DFT results

A vacancy of P next to interstitial H in zinc-blende InP in F-43m (charge +2, C3v symmetry) was studied in PBEsol at r²SCAN's lattice, where its bond length r(H–In) at the defect centre (64-site cell, one-point Brillouin-zone sampling) equals 1.824 Å.